Computed values

| Crystal | System | Functional | Result |
|---|---|---|---|
| hydroxylated α-quartz SiO2(10-10) with 7.6 vicinal silanols nm⁻² | etch step (*O)2SiF2 + H2O(g) → (*O)SiF2(OH) + *OH (H2O breaking the Si-O back bond; once the site has reacted with 1 HF), 1.31 nm² cell | r2SCAN+rVV10 | Si-O distance at the transition state (a bond that the reaction forms) 1.74 Å; O-H distance at the transition state (a bond that the reaction forms) 1.22 Å; O-H distance at the transition state (a bond that the reaction breaks) 1.22 Å; Si-O distance at the transition state (a bond that the reaction breaks) 1.88 Å; lower bound on the transition state's imaginary frequency 1143 cm-1 |
| clean (-111) facet of monoclinic HfO2 | reaction SiH2(NEt2)2 → SiH2(NEt2)* + NEt2* (dissociative adsorption), 1.31 nm² cell | r2SCAN+rVV10 | Si-O distance at the transition state (a bond that the reaction forms) 1.65 Å; N-Hf distance at the transition state (a bond that the reaction forms) 2.14 Å; Si-N distance at the transition state (a bond that the reaction breaks) 2.71 Å; lower bound on the transition state's imaginary frequency 50 cm-1 |